Calculated properties

When CaAgBr4 (space group P21/c) is calculated with r²SCAN+rVV10 shifted to the HSE06 gap, the long-wavelength limit of the optical refractive index n_∞ is 2.36, the high-frequency dielectric constant is 5.59, the 589 nm refractive index is 2.29, the static electronic birefringence is 0.280, the birefringence at 589 nm is 0.651 and the photon energy hν at the 1 per micron onset of direct absorption is 1.25 eV.
When Sr3Th2ZrP6 (space group #12) is calculated with r²SCAN+rVV10 shifted to the HSE06 gap, the long-wavelength limit of the optical refractive index n_∞ is 3.54, the high-frequency dielectric constant is 12.5, the 589 nm refractive index is 3.71, the static electronic birefringence is 0.336, the birefringence at 589 nm is 0.880 and the photon energy hν at the 1 per micron onset of direct absorption is 1.01 eV.
We ran r²SCAN shifted to the HSE06 gap on RbK2Mg3H9 (space group #166) and found that its long-wavelength limit of the optical refractive index n_∞ is 1.72, its high-frequency dielectric constant is 2.96, its 589 nm refractive index is 1.76, its static electronic birefringence is 0.017, its birefringence at 589 nm is 0.020 and its Abbe no. is 25.
We ran r²SCAN+rVV10 shifted to the HSE06 gap on TlCu2ICl2 (space group #11) and found that its long-wavelength limit of the optical refractive index n_∞ is 2.20, its high-frequency dielectric constant is 4.86, its 589 nm refractive index is 2.30, its static electronic birefringence is 0.065, its birefringence at 589 nm is 0.081 and its Abbe no. is 17.